Simulation summary

compound & system & theory & remark & min. Si-C bond distance [Å] & longest Si–C bond [Å] & bond length between adsorbate Si and surface O [Å] & height above the topmost non-hydrogen atom of the adsorbate-free surface [Å] \\
\hline
Pt(111)-(2×2)-O (θ = 1/4, fcc sites) & Si atom (in C3H9Si; bonded to 3 C, and to O of the surface) of reacted SiMe3Cl (split into C3H9Si (on O) and Cl (on Pt)), surface concentration Γ = 0.94 nm⁻² & r²SCAN+rVV10 & other products may be lower & 1.85 & 1.86 & 1.72 & 1.9 \\